Compound	Space group	Method	Result
TaNbBeB	Amm2, no. 38	r2SCAN	average Bader charge of Ta 0.92 e; average Bader charge of Nb 0.75 e; average Bader charge of Be 0.63 e; average Bader charge of B -2.31 e
Nb6TeSe2	C2/m, no. 12	r2SCAN+rVV10	per-atom electron population of the occupied Nb(4d) states 4.2; niobium 4d band centre (filled states only, Fermi level at zero) -2.30 eV; per-atom electron population of the occupied Te(5s) states 1.7; tellurium 5s band centre (filled states only, Fermi level at zero) -12.26 eV; per-atom electron population of the occupied Te(5p) states 4.2; tellurium 5p band centre (filled states only, Fermi level at zero) -4.00 eV
BiMnSnO6	Pc	r2SCAN+U	enthalpy of formation -1.58 eV per atom
LaSiBO5	P31, no. 144	r2SCAN shifted to the HSE06 gap	ordinary refractive index at 589 nm 1.74; refractive index along the c axis at 589 nm 1.75